First-principles data

* a free-standing (001) film of 6 cation layers cut from polar orthorhombic (Pca21) HfO2, polar axis c, 1×2 cell, with 2 × (OH⁻ added on the positive face and H⁺ added on the negative face), doped with 2 La for Hf and 1 O vacancy per 52 Å² cell, dopants in the outermost cation layer at the polarization's negative face: r2SCAN+rVV10 (remark: this method missed its lab check; includes a lasting rearrangement of the host; the doped film is only metastable with the dopants in the middle) E$_{seg}$(La) relative to mid-slab sites (negative if the segregated site is preferred) -1.071 eV per La